First-principles data

Ca4P6O19 (P-1), interstitial Li, in the growth that favours it most / r²SCAN with HSE06 band edges (remark: further charges may be stable) / ΔH_f (E_F = E_VBM + E_g/2): 0.94 eV
Sn4TeSe3 (Pm), (001) surface, ending in Te over 2 Sn and, on the other side, ending in Se over 2 Sn / r²SCAN+rVV10 / mean specific surface energy: 0.50 J/m2 / mean tensile surface stress averaged over in-plane directions: 1.1 N/m
Ca₃CoRhO₆(112̄0) (R3̄c, No. 167), 2 Ca termination above 2 O / r2SCAN / m_loc of the uppermost Co sites: 2.71 μB / m_loc of the uppermost Rh sites: 0.29 μB
Sr4CaO5 (I4/m), (110) surface, ending in SrO over SrO, from the bulk band edges / r2SCAN / E_vac − E_VBM: 3.96 eV
orthorhombic zinc tantalate, O-site vacancy, site 8d at 0.22 0.46 0.57, in the growth that favours it most / r²SCAN with HSE06 band edges (remark: further charges may be stable) / ΔH_f (E_F = E_VBM + E_g/2): -0.56 eV
Sr₃Zn₃Al(001) (C2/m, No. 12), SrZn termination above Sr / r2SCAN / vacuum work function: 2.74 eV
2H-tungsten diselenide, defect pair of a W-site vacancy and substitutional N on the Se site / HSE06 (remark: N_Se–v_W(0) is lower with its parts further apart) / transition level ε(0/−1) measured from the VBM: 0.29 eV / transition level ε(0/−1) measured down from the CBM: 1.16 eV
SrY₂S₄ (Pnma, No. 62), substitutional F on the S site, site 4c at 0.48 0.25 0.28, in the growth that favours it most / r²SCAN with HSE06 band edges / ΔH_f (E_F = E_VBM + E_g/2): -0.41 eV
H-LaBO3 (P21/m), (10-1) surface, ending in 2 O over B, from the bulk band edges / r2SCAN / E_vac − E_VBM: 6.15 eV
monoclinic ZrO2 (P21/c), C on O's site next to N on O's site / HSE06 (remark: C_O(+6) may not be converged; a level of C_O–N_O may be missing) / binding energy E_b (energy cost of separating the pair) for C_O⁺⁶ + N_O⁻¹ -> (C_O–N_O)⁺⁵: 3.04 eV
HfSiO4 (I41/amd), Ti on Hf's site next to a vacancy of Hf / HSE06 (remark: Ti_Hf–v_Hf(-4) may not be converged) / total magnetic moment in charge state -4: 0 μB
Sr₂ZrO₄ (Pbam, No. 55), substitutional La on the Sr site, in the growth that favours it most / r²SCAN with HSE06 band edges (remark: further charges may be stable) / ΔH_f (E_F = E_VBM + E_g/2): -1.71 eV
Ba₄SeS₃ (Cmmm, No. 65), substitutional N on the Se site, in the growth that favours it most / r²SCAN+rVV10 with HSE06 band edges / ΔH_f (E_F = E_VBM + E_g/2): 1.42 eV
olivine-type calcium thiosilicate, substitutional vanadium on the Ca site, site 4c at 0.23 0.25 0.48 / r²SCAN with HSE06 band edges / zero-phonon line (ZPL) for electron capture at q = +1: 2.92 eV / reorganization energy for electron capture by the q = +1 defect: 0.44 eV / mean phonon energy ħω for electron capture at q = +1: 41 meV / lower bound on the HR factor for electron capture at charge +1: 10.5 / classical activation energy for non-radiative electron capture by a centre of charge +1: 3.54 eV / free-to-bound emission peak (radiative electron capture, initial q = +1): 2.48 eV
wurtzite beryllium oxide, defect pair of H in an interstitial position and substitutional F on the O site / HSE06 (remark: some electrons of F_O–H_i(-4) may be the host's own; F_O–H_i(-4) may not be converged) / total magnetic moment in charge state -4: 0 μB
Sr₅Ge₂P₆(010) (Pbam, No. 55), Sr termination above P / r²SCAN+rVV10 / isotropic surface stress f (tensile positive): -0.2 N/m
alpha-LiNbWO₆(100), 3 O termination above LiNbW / r2SCAN / Δz of surface O (positive away from the slab center): 0.11 angstrom
(GaₓY₁₋ₓ)₂O₃ (x = 0.875) (C2/m, No. 12), random solid solution / r2SCAN / mean atomic volume: 11.1 Å³ per atom
alumina, interstitial F (Fᵢ) diffusion, θ-phase, q = -1 / RPA+ on r²SCAN's orbitals (remark: this method missed its lab check) / E_mig for diffusion along [0 1 0]: 0.68 eV
ZrP₂S₆ (P4₂/m, No. 84), substitutional Se on the S site, site 4j at 0.18 0.84 0, in the growth that favours it most / r²SCAN with HSE06 band edges / formation energy E_f of the defect with charge +2 for a Fermi level at the top of the valence band: -0.32 eV / formation energy E_f of the defect with charge 0 for a Fermi level at the top of the valence band: -0.02 eV / formation energy E_f of the defect with charge -1 for a Fermi level at the top of the valence band: 2.81 eV / formation energy E_f of the defect with charge -2 for a Fermi level at the top of the valence band: 5.41 eV
SrMgSi (Pnma, No. 62), Mg-on-Sr antisite defect, in the growth that favours it most / r²SCAN with HSE06 band edges / formation energy E_f of the defect with charge 0 for a Fermi level at the top of the valence band: 0.63 eV
α-quartz SiO2 (P3221), N on O's site next to Zr on Si's site / PBE0 / binding energy E_b (energy cost of separating the pair) for N_O⁺¹ + Zr_Si⁰ -> (N_O–Zr_Si)⁺¹: 0.12 eV / binding energy E_b (energy cost of separating the pair) for N_O⁰ + Zr_Si⁰ -> (N_O–Zr_Si)⁰: -0.34 eV / binding energy E_b (energy cost of separating the pair) for N_O⁻¹ + Zr_Si⁰ -> (N_O–Zr_Si)⁻¹: -0.16 eV
zinc-blende mercury sulfide / r²SCAN+rVV10 with HSE06 band edges / n-type Fermi-level limit below the conduction band edge: -1.00 eV
U₂Ir₂Sn(201) (P4/mbm, No. 127), Ir termination above U / r2SCAN / m_loc of the uppermost U sites: 2.20 μB